{"compound": "rhombohedral Bi2SeS2", "space_group": "R-3m", "method": "r2SCAN+rVV10", "298 K rms displacement ⟨u_c²⟩^(1/2) of bismuth atoms [angstrom]": 0.121, "Bi RMS displacement ⊥ c at 298 K [angstrom]": 0.103, "298 K rms displacement ⟨u_c²⟩^(1/2) of selenium atoms [angstrom]": 0.109, "Se RMS displacement ⊥ c at 298 K [angstrom]": 0.102, "298 K rms displacement ⟨u_c²⟩^(1/2) of sulfur atoms [angstrom]": 0.111, "S RMS displacement ⊥ c at 298 K [angstrom]": 0.109}
{"compound": "Sr2CaRhO6", "space_group": "P21/c", "method": "DFT (r2SCAN)", "u_rms(Sr) along a at 298 K [angstrom]": 0.094, "root mean square displacement (RMSD) of Sr along the crystallographic b axis at 298 K [angstrom]": 0.093, "298 K rms displacement ⟨u_c²⟩^(1/2) of strontium atoms [angstrom]": 0.093, "u_rms(Ca) along a at 298 K [angstrom]": 0.074, "root mean square displacement (RMSD) of Ca along the crystallographic b axis at 298 K [angstrom]": 0.073, "298 K rms displacement ⟨u_c²⟩^(1/2) of calcium atoms [angstrom]": 0.075}
{"compound": "orthorhombic perovskite potassium cadmium trifluoride", "method": "DFT (r2SCAN)", "u_rms(K) along a at 298 K [angstrom]": 0.147, "root mean square displacement (RMSD) of K along the crystallographic b axis at 298 K [angstrom]": 0.151, "298 K rms displacement ⟨u_c²⟩^(1/2) of potassium atoms [angstrom]": 0.151, "u_rms(Cd) along a at 298 K [angstrom]": 0.095, "root mean square displacement (RMSD) of Cd along the crystallographic b axis at 298 K [angstrom]": 0.098, "298 K rms displacement ⟨u_c²⟩^(1/2) of cadmium atoms [angstrom]": 0.099}
{"compound": "orthorhombic BaSrMgAsP", "space_group": "Cmc21", "method": "r2SCAN+rVV10", "u_rms(Ba) along a at 298 K [angstrom]": 0.101, "root mean square displacement (RMSD) of Ba along the crystallographic b axis at 298 K [angstrom]": 0.102, "298 K rms displacement ⟨u_c²⟩^(1/2) of barium atoms [angstrom]": 0.124, "u_rms(Sr) along a at 298 K [angstrom]": 0.094, "root mean square displacement (RMSD) of Sr along the crystallographic b axis at 298 K [angstrom]": 0.112, "298 K rms displacement ⟨u_c²⟩^(1/2) of strontium atoms [angstrom]": 0.092}
{"compound": "NaNbSeS", "space_group": "P63mc", "method": "DFT (r2SCAN)", "298 K rms displacement ⟨u_c²⟩^(1/2) of sulfur atoms [angstrom]": 0.072, "S RMS displacement ⊥ c at 298 K [angstrom]": 0.077}
{"compound": "hexagonal Ba2Mg2As2O", "space_group": "P63/mmc", "method": "r2SCAN+rVV10", "298 K rms displacement ⟨u_c²⟩^(1/2) of barium atoms [angstrom]": 0.099, "Ba RMS displacement ⊥ c at 298 K [angstrom]": 0.095, "298 K rms displacement ⟨u_c²⟩^(1/2) of magnesium atoms [angstrom]": 0.085, "Mg RMS displacement ⊥ c at 298 K [angstrom]": 0.101, "298 K rms displacement ⟨u_c²⟩^(1/2) of arsenic atoms [angstrom]": 0.104, "As RMS displacement ⊥ c at 298 K [angstrom]": 0.088}
{"compound": "rooseveltite (bismuth orthoarsenate)", "method": "DFT (r2SCAN)", "u_rms(Bi) along a at 298 K [angstrom]": 0.090, "root mean square displacement (RMSD) of Bi along the crystallographic b axis at 298 K [angstrom]": 0.093, "298 K rms displacement ⟨u_c²⟩^(1/2) of bismuth atoms [angstrom]": 0.099, "u_rms(As) along a at 298 K [angstrom]": 0.068, "root mean square displacement (RMSD) of As along the crystallographic b axis at 298 K [angstrom]": 0.077, "298 K rms displacement ⟨u_c²⟩^(1/2) of arsenic atoms [angstrom]": 0.073}
{"compound": "Ti4N3", "space_group": "Cmmm", "method": "DFT (r2SCAN)", "u_rms(Ti) along a at 298 K [angstrom]": 0.057, "root mean square displacement (RMSD) of Ti along the crystallographic b axis at 298 K [angstrom]": 0.055, "298 K rms displacement ⟨u_c²⟩^(1/2) of titanium atoms [angstrom]": 0.056, "u_rms(N) along a at 298 K [angstrom]": 0.061, "root mean square displacement (RMSD) of N along the crystallographic b axis at 298 K [angstrom]": 0.060, "298 K rms displacement ⟨u_c²⟩^(1/2) of nitrogen atoms [angstrom]": 0.058}
{"compound": "trigonal ScAlTeO6", "space_group": "P-31c", "method": "DFT (r2SCAN)", "298 K rms displacement ⟨u_c²⟩^(1/2) of oxygen atoms [angstrom]": 0.070, "O RMS displacement ⊥ c at 298 K [angstrom]": 0.066}
{"compound": "2H-LiNbS2", "space_group": "P63/mmc", "method": "DFT (r2SCAN)", "298 K rms displacement ⟨u_c²⟩^(1/2) of lithium atoms [angstrom]": 0.118, "Li RMS displacement ⊥ c at 298 K [angstrom]": 0.133, "298 K rms displacement ⟨u_c²⟩^(1/2) of niobium atoms [angstrom]": 0.062, "Nb RMS displacement ⊥ c at 298 K [angstrom]": 0.058, "298 K rms displacement ⟨u_c²⟩^(1/2) of sulfur atoms [angstrom]": 0.071, "S RMS displacement ⊥ c at 298 K [angstrom]": 0.070}
{"compound": "tetragonal Ba2CoSi2O7", "method": "r2SCAN+U", "298 K rms displacement ⟨u_c²⟩^(1/2) of oxygen atoms [angstrom]": 0.091, "O RMS displacement ⊥ c at 298 K [angstrom]": 0.100}
{"compound": "orthorhombic strontium thioindate", "space_group": "Cccm", "method": "r2SCAN+rVV10", "u_rms(S) along a at 298 K [angstrom]": 0.106, "root mean square displacement (RMSD) of S along the crystallographic b axis at 298 K [angstrom]": 0.116, "298 K rms displacement ⟨u_c²⟩^(1/2) of sulfur atoms [angstrom]": 0.109}
{"compound": "MgP2", "space_group": "Cmce", "method": "DFT (r2SCAN)", "u_rms(Mg) along a at 298 K [angstrom]": 0.114, "root mean square displacement (RMSD) of Mg along the crystallographic b axis at 298 K [angstrom]": 0.100, "298 K rms displacement ⟨u_c²⟩^(1/2) of magnesium atoms [angstrom]": 0.106, "u_rms(P) along a at 298 K [angstrom]": 0.082, "root mean square displacement (RMSD) of P along the crystallographic b axis at 298 K [angstrom]": 0.098, "298 K rms displacement ⟨u_c²⟩^(1/2) of phosphorus atoms [angstrom]": 0.088}
{"compound": "tetragonal PbPdF4", "space_group": "I4/mcm", "method": "DFT (r2SCAN)", "298 K rms displacement ⟨u_c²⟩^(1/2) of lead atoms [angstrom]": 0.110, "Pb RMS displacement ⊥ c at 298 K [angstrom]": 0.101, "298 K rms displacement ⟨u_c²⟩^(1/2) of palladium atoms [angstrom]": 0.091, "Pd RMS displacement ⊥ c at 298 K [angstrom]": 0.100, "298 K rms displacement ⟨u_c²⟩^(1/2) of fluorine atoms [angstrom]": 0.132, "F RMS displacement ⊥ c at 298 K [angstrom]": 0.138}
{"compound": "monoclinic Sr2AgSbO6", "space_group": "P21/c", "method": "DFT (r2SCAN)", "u_rms(Ag) along a at 298 K [angstrom]": 0.067, "root mean square displacement (RMSD) of Ag along the crystallographic b axis at 298 K [angstrom]": 0.061, "298 K rms displacement ⟨u_c²⟩^(1/2) of silver atoms [angstrom]": 0.083, "u_rms(Sr) along a at 298 K [angstrom]": 0.086, "root mean square displacement (RMSD) of Sr along the crystallographic b axis at 298 K [angstrom]": 0.095, "298 K rms displacement ⟨u_c²⟩^(1/2) of strontium atoms [angstrom]": 0.096}
{"compound": "monoclinic C2H12ClNNa2O8P2", "space_group": "P21/m", "method": "r2SCAN+rVV10", "u_rms(P) along a at 298 K [angstrom]": 0.099, "root mean square displacement (RMSD) of P along the crystallographic b axis at 298 K [angstrom]": 0.107, "298 K rms displacement ⟨u_c²⟩^(1/2) of phosphorus atoms [angstrom]": 0.105, "u_rms(O) along a at 298 K [angstrom]": 0.128, "root mean square displacement (RMSD) of O along the crystallographic b axis at 298 K [angstrom]": 0.142, "298 K rms displacement ⟨u_c²⟩^(1/2) of oxygen atoms [angstrom]": 0.129}
{"compound": "trigonal Ag2FeGaO4", "space_group": "P-3m1", "method": "r2SCAN+U", "298 K rms displacement ⟨u_c²⟩^(1/2) of silver atoms [angstrom]": 0.068, "Ag RMS displacement ⊥ c at 298 K [angstrom]": 0.100, "298 K rms displacement ⟨u_c²⟩^(1/2) of iron atoms [angstrom]": 0.082, "Fe RMS displacement ⊥ c at 298 K [angstrom]": 0.067, "298 K rms displacement ⟨u_c²⟩^(1/2) of gallium atoms [angstrom]": 0.075, "Ga RMS displacement ⊥ c at 298 K [angstrom]": 0.063}
{"compound": "orthorhombic vanadium monoarsenide", "space_group": "Cmcm", "method": "DFT (r2SCAN)", "u_rms(V) along a at 298 K [angstrom]": 0.074, "root mean square displacement (RMSD) of V along the crystallographic b axis at 298 K [angstrom]": 0.079, "298 K rms displacement ⟨u_c²⟩^(1/2) of vanadium atoms [angstrom]": 0.060, "u_rms(As) along a at 298 K [angstrom]": 0.066, "root mean square displacement (RMSD) of As along the crystallographic b axis at 298 K [angstrom]": 0.067, "298 K rms displacement ⟨u_c²⟩^(1/2) of arsenic atoms [angstrom]": 0.067}
{"compound": "orthorhombic rubidium tetrathiophosphate", "space_group": "Pnma", "method": "r2SCAN+rVV10", "u_rms(Rb) along a at 298 K [angstrom]": 0.161, "root mean square displacement (RMSD) of Rb along the crystallographic b axis at 298 K [angstrom]": 0.195, "298 K rms displacement ⟨u_c²⟩^(1/2) of rubidium atoms [angstrom]": 0.160, "u_rms(P) along a at 298 K [angstrom]": 0.117, "root mean square displacement (RMSD) of P along the crystallographic b axis at 298 K [angstrom]": 0.138, "298 K rms displacement ⟨u_c²⟩^(1/2) of phosphorus atoms [angstrom]": 0.116}
{"compound": "rhombohedral MnFeTi(PO4)3", "space_group": "R3c", "method": "r2SCAN+U", "298 K rms displacement ⟨u_c²⟩^(1/2) of phosphorus atoms [angstrom]": 0.073, "P RMS displacement ⊥ c at 298 K [angstrom]": 0.063, "298 K rms displacement ⟨u_c²⟩^(1/2) of oxygen atoms [angstrom]": 0.097, "O RMS displacement ⊥ c at 298 K [angstrom]": 0.099}
{"compound": "triclinic Ca3Mg2Fe(CO3)6", "space_group": "P-1", "method": "r2SCAN+U", "u_rms(Fe) along a at 298 K [angstrom]": 0.080, "root mean square displacement (RMSD) of Fe along the crystallographic b axis at 298 K [angstrom]": 0.084, "298 K rms displacement ⟨u_c²⟩^(1/2) of iron atoms [angstrom]": 0.082, "u_rms(C) along a at 298 K [angstrom]": 0.079, "root mean square displacement (RMSD) of C along the crystallographic b axis at 298 K [angstrom]": 0.084, "298 K rms displacement ⟨u_c²⟩^(1/2) of carbon atoms [angstrom]": 0.082}
{"compound": "calcite-type iron(III) borate", "method": "r2SCAN+U", "298 K rms displacement ⟨u_c²⟩^(1/2) of iron atoms [angstrom]": 0.063, "Fe RMS displacement ⊥ c at 298 K [angstrom]": 0.060, "298 K rms displacement ⟨u_c²⟩^(1/2) of boron atoms [angstrom]": 0.071, "B RMS displacement ⊥ c at 298 K [angstrom]": 0.060, "298 K rms displacement ⟨u_c²⟩^(1/2) of oxygen atoms [angstrom]": 0.078, "O RMS displacement ⊥ c at 298 K [angstrom]": 0.063}
{"compound": "monoclinic magnesium chloroaluminate", "space_group": "C2/c", "method": "r2SCAN+rVV10", "u_rms(Mg) along a at 298 K [angstrom]": 0.154, "root mean square displacement (RMSD) of Mg along the crystallographic b axis at 298 K [angstrom]": 0.166, "298 K rms displacement ⟨u_c²⟩^(1/2) of magnesium atoms [angstrom]": 0.124, "u_rms(Al) along a at 298 K [angstrom]": 0.146, "root mean square displacement (RMSD) of Al along the crystallographic b axis at 298 K [angstrom]": 0.162, "298 K rms displacement ⟨u_c²⟩^(1/2) of aluminum atoms [angstrom]": 0.125}
{"compound": "hexagonal Nd3BeCrS7", "space_group": "P63", "method": "DFT (r2SCAN)", "298 K rms displacement ⟨u_c²⟩^(1/2) of sulfur atoms [angstrom]": 0.087, "S RMS displacement ⊥ c at 298 K [angstrom]": 0.090}